{"compound": "Nb2P4O15", "space_group": "P21", "system": "Cl on O's site, site 2a at 0.16 0.21 0.32", "method": "DFT-HSE06", "remark": "further charges may be stable", "(+/0) thermodynamic transition level above the valence band edge [eV]": 3.64, "(+/0) thermodynamic transition level below the conduction band edge [eV]": 1.70}
{"compound": "orthorhombic SnMg2GeN4", "space_group": "#31", "system": "oxygen substituting for nitrogen (O_N), Wyckoff site 2a, x = 0, y = 0.67, z = 0.64", "method": "DFT-HSE06", "(+/0) thermodynamic transition level above the valence band edge [eV]": 2.70, "(+/0) thermodynamic transition level below the conduction band edge [eV]": 0.03}
{"compound": "Li2ScIO6", "space_group": "R3", "system": "interstitial H", "method": "r2SCAN with HSE06 band edges", "(+/-) thermodynamic transition level above the valence band edge [eV]": 3.31, "(+/-) thermodynamic transition level below the conduction band edge [eV]": 1.35}
{"compound": "tetragonal TiSrO3", "space_group": "#99", "system": "hydrogen interstitial (H_i)", "method": "DFT-HSE06", "remark": "By its imaginary polar vibration the perfect crystal would distort at 0 K, and these numbers are for the undistorted form", "(+/0) thermodynamic transition level above the valence band edge [eV]": 3.36, "(+/0) thermodynamic transition level below the conduction band edge [eV]": 0.00}